hexagonal La2O3 [P-3m1], scandium on the lanthanum site (Sc_{La}), charge -1, spin 1/2, about Cs symmetry, nucleus: La with 7 O at 2.36 to 2.87 Å, 3.8 Å from the atom with the most spin, mean of 2 alike
functional: r2SCAN on HSE06 geometries
remark: hardly checked against measurements for such a metal; the cell is far too small for this state; the orbital term is left out, and may be large; the isotropic part lacks core polarization
isotropic HFCC for lanthanum-139: -6.30 MHz
¹³⁹La dipolar hyperfine term A_dip (A∥ = A_iso + 2A_dip): 3.42 MHz